Q: What does our DFT code (r2SCAN) give for nitrogen-doped Cu2O with a dopant concentration of 10^15 cm⁻³, grown at 650 °C and anion share 0?
A: The decimal logarithm of the hole number density per cubic centimetre is 19.27, the common logarithm of the compensating charge per cubic centimetre is 14.23 and the chemical potential excess over saturation is -0.115 eV.

Task: estimate the DFT-r2SCAN result for SnCdNi2Er4 in I4/mcm.
Answer: E_f -0.55 eV/atom

Task: estimate the DFT-r2SCAN result for SnPbNiNd in Cmcm.
Answer: ρ 9.24 g/cc, E_hull (compound itself excluded from the hull) 45 meV per atom and DOS at the Fermi level 0.48 per eV per atom

Task: estimate the DFT code (PBE, five facets) result for the compound CoAl (B2) with aluminum richness equal to 0.35.
Answer: surface share of the most exposed facets 70.5 %, mean electron work function 4.30 eV and facet-to-facet variation in work function 288 meV

Task: estimate the VASP (PBE-D3) result for Zn(pyrazine)2SiF6 at −1.5% strain.
Answer: pore-limiting diameter 3.31 Å, Eb(CO2) 52.1 kJ mol⁻¹, Eb(C2H2) 54.1 kJ mol⁻¹ and Xe binding energy 32.2 kJ mol⁻¹

Q: What does r2SCAN+rVV10 give for Tl2Pt5WCs in P4/mmm?
A: The E_f is -0.25 eV/atom.

Q: What does DFT-r2SCAN give for Sr3Y5Pt8 in Pm-3m?
A: The magnetic moment is 0.00 μ_B/atom.

Task: estimate the r2SCAN+rVV10 result for the Al2Re2Li(001) surface in I4/mmm.
Answer: surface energy σ 1.29 J/m^2

Q: What does DFT-r2SCAN give for the Ga2Ir(111) surface in Fm-3m?
A: The surface energy σ is 1.02 J/m^2.

Q: What does DFT (LDA) give for Pt2Mg in Fd-3m?
A: The magnetic moment is 0.00 μ_B/atom.

Task: estimate the DFT-r2SCAN result for the (110) surface of Heusler YPd2Pb in Fm-3m.
Answer: vacuum work function 3.54 eV

Q: What does DFT-r2SCAN give for LaCuGaGe2 in I4mm?
A: The average volume per atom is 19.5 Å^3/atom.

Task: estimate the DFT-PBEsol result for the TiN gate on 1.8 nm HfO2 with a 0.74 nm SiO2 interfacial layer and 1 N in the oxygen plane.
Answer: interface separation work (W_sep) 5.54 J/m^2

Q: What does DFT-r2SCAN give for Co5Si2B in I4/mcm?
A: The E_f is -0.29 eV/atom.

Task: estimate the DFT-r2SCAN result for Ti4Ni2P5 in R-3m.
Answer: average volume per atom 14.6 Å^3/atom

Q: What does DD-r2SCANH give for K2Mg2(SO4)3 in P213?
A: The bandgap difference (lowest direct − fundamental, DD-r2SCANH) is 0.02 eV.